First-principles data

SnSi5C6 (C222); DFT (r2SCAN); average electron effective mass: 0.32 m₀
CuNiZr (I4mm), keeping the TiNiCu lattice; DFT (PBEsol); mean density of states in a window of roughly ±0.2 eV centred on EF: 0.462 states/eV per atom; mean magnitude of the group velocity on the Fermi surface: 4.569 10⁵ m/s
ScLuAs2O8 (I-4m2); HSE06+BSE (remark: doubtful); binding energy of the lowest zero-momentum exciton: 0.671 eV; 589 nm refractive index with excitonic contributions included: 1.965
Zn4S2SeTe (R3m); DFT (LDA) (remark: doubtful: it includes the strain energy of another functional's geometry); E_form: -0.43 eV atom⁻¹